DFT results

Within DFT-PBEsol, ordered Ta0.5Nb0.5B (Amm2) is found to have a bulk modulus of 291 GPa.
MgHfZr2N4 (I4/mmm) was studied in DFT (r2SCAN), where its bulk modulus equals 244 GPa.
ordered RuSe1.5S0.5 (P2_1) was studied in r2SCAN+rVV10, where its bulk modulus equals 162 GPa.
Within r2SCAN+rVV10, Mg4Te2SeS (I-42m) is found to have a bulk modulus of 46 GPa.